According to r²SCAN, orthorhombic RuSb (Pnma) has a density of states within about 0.2 eV of the Fermi energy of 0.904 states/eV per atom. According to GAM, monoclinic NiCoFe5 (Cm) (-3% biaxial strain in the (100) plane) has a density of states within about 0.2 eV of the Fermi energy of 0.792 states/eV per atom, a spin polarization ratio near the Fermi energy of -66.77 %, a maximum local spin moment of 2.886 μB, a strain energy of 18.65 meV/atom and an average in-plane stress (tensile positive) of -8.028 GPa. According to HSE03, tetragonal Pd2W3 (I4/mmm) has a density of states within about 0.2 eV of the Fermi energy of 0.622 states/eV per atom. According to r2SCAN+D3(BJ), orthorhombic Ti2Hf4SiGe3 (Amm2) has a density of states within about 0.2 eV of the Fermi energy of 0.719 states/eV per atom. According to r2SCAN+rVV10, monoclinic IrFeV4Ta2 (Pm) (+1% uniaxial strain along [010]) has a density of states within about 0.2 eV of the Fermi energy of 0.632 states/eV per atom. According to LAK, rhombohedral Sn4AuNi2 (R-3m) (at 2.5 GPa) has a density of states within about 0.2 eV of the Fermi energy of 0.299 states/eV per atom. According to GGA-PBEsol, tetragonal AlCoFe (I4mm) (on the lattice of FeCoGa) has a density of states within about 0.2 eV of the Fermi energy of 0.668 states/eV per atom, a mean Fermi speed of 3.335 10⁵ m/s, a spin polarization ratio near the Fermi energy of -33.16 %, a maximum local spin moment of 2.147 μB, a magnetocrystalline anisotropy per atom (positive favours an easy axis over an easy plane) of 0.077 meV/atom and a uniaxial magnetocrystalline anisotropy constant Ku (positive for easy axis) of 1.065 MJ/m³. According to GGA-PBEsol, cubic IrUSb (F-43m) has a density of states within about 0.2 eV of the Fermi energy of 2.057 states/eV per atom, a mean Fermi speed of 0.615 10⁵ m/s, a spin polarization ratio near the Fermi energy of 94.51 %, a G_VRH of 40.42 GPa, an aggregate Young's modulus Y (VRH) of 111.0 GPa and an elastic tensor component C11 of 216.7 GPa. At the HSE12s level, VTaGe (I4/mmm) shows a density of states within about 0.2 eV of the Fermi energy of 0.604 states/eV per atom. According to WC, rhombohedral Fe3VZr2 (R-3m) (spins parallel) has a density of states within about 0.2 eV of the Fermi energy of 0.964 states/eV per atom, a spin polarization ratio near the Fermi energy of -25.95 % and a maximum local spin moment of 0.981 μB. According to GGA-PBEsol, orthorhombic PtNb (Pmma) (+3% shear strain between [001] and [100]) has a density of states within about 0.2 eV of the Fermi energy of 0.835 states/eV per atom, a mean Fermi speed of 4.067 10⁵ m/s, a strain energy of 5.276 meV/atom and a shearing stress (τ) of 3.522 GPa. According to GGA-PBEsol, Sc2HfTiRu2Co2 (P4mm) (+3.38% shear strain between [001] and [110]) has a density of states within about 0.2 eV of the Fermi energy of 0.405 states/eV per atom, a maximum local spin moment of 0.001 μB, a strain energy of 3.238 meV/atom and a shearing stress (τ) of 2.059 GPa. According to v2-sregTM, tetragonal RhCo2Fe (I-4m2) has a density of states within about 0.2 eV of the Fermi energy of 0.972 states/eV per atom, a mean Fermi speed of 2.924 10⁵ m/s, a spin polarization ratio near the Fermi energy of -41.33 % and a maximum local spin moment of 2.717 μB. According to r²SCAN, orthorhombic AlZr3N (Cmcm) (+1.6% biaxial strain in the (010) plane, other dimensions held) has a density of states within about 0.2 eV of the Fermi energy of 0.513 states/eV per atom, a strain energy of 9.667 meV/atom and an average in-plane stress (tensile positive) of 5.410 GPa. According to SCAN, Sc5PSe4 (I4/m) has a density of states within about 0.2 eV of the Fermi energy of 0.465 states/eV per atom. At the DFT-LDA level, hexagonal molybdenum monophosphide (P63/mmc) (+2% biaxial strain in the (0001) plane) shows a density of states within about 0.2 eV of the Fermi energy of 0.409 states/eV per atom, a mean Fermi speed of 6.026 10⁵ m/s, a strain energy of 11.86 meV/atom and an average in-plane stress (tensile positive) of 6.893 GPa. At the GGA-PBEsol level, rhombohedral Cu3PtRh3 (R3m) shows a density of states within about 0.2 eV of the Fermi energy of 1.367 states/eV per atom. At the r²SCAN level, hexagonal MgNb4C2As (P-6m2) shows a density of states within about 0.2 eV of the Fermi energy of 0.351 states/eV per atom. According to DFT-LDA, hexagonal ordered Ta0.5Nb0.5Ir3 (P-6m2) has a density of states within about 0.2 eV of the Fermi energy of 0.358 states/eV per atom. At the vdW-DF2 level, In5AsSb4 (R-3m) (at 4 GPa) shows a density of states within about 0.2 eV of the Fermi energy of 0.616 states/eV per atom. At the GGA-PBEsol level, RhCo2Cu2Al (Imm2) shows a density of states within about 0.2 eV of the Fermi energy of 0.984 states/eV per atom, a spin polarization ratio near the Fermi energy of -43.71 % and a maximum local spin moment of 1.446 μB. At the DFT-LDA level, rhombohedral ZnSn2Cd2Se5 (R3m) (at 3 GPa) shows a density of states within about 0.2 eV of the Fermi energy of 0.103 states/eV per atom. According to GGA-PBEsol, tetragonal CuV5 (P4/mmm) has a density of states within about 0.2 eV of the Fermi energy of 1.285 states/eV per atom, a G_VRH of 40.34 GPa, an aggregate Young's modulus Y (VRH) of 113.1 GPa, an elastic tensor component C11 of 272.1 GPa, an elastic tensor component C12 of 167.1 GPa and an elastic tensor component C13 of 145.4 GPa. According to optB86b-vdW, Au2Ag2Sn (C2/c) has a density of states within about 0.2 eV of the Fermi energy of 0.287 states/eV per atom.